Computed values

| formula | space group | system | theory | result |
|---|---|---|---|---|
| CdSbP | C2 | +0.5% uniaxial strain parallel to [100] | GGA-PBEsol | V/N 26 Å³/atom |
| GaInAsBi | P3m1 | - | GGA-PBEsol | elastic tensor component C33 85.60 GPa; elastic tensor component C44 18.19 GPa; Poisson's ratio (Voigt–Reuss–Hill average) 0.307; aggregate compressional wave velocity V_P 3.398 km s⁻¹; polycrystalline shear wave velocity 1.794 km s⁻¹; Debye temperature from elastic constants 192.4 K |
| Ir3Ru | Cmmm | - | r²SCAN+SOC | calculated E_g 0.0 eV |
| Zn4CuY | R3m | - | HSE | calculated E_g 0.0 eV |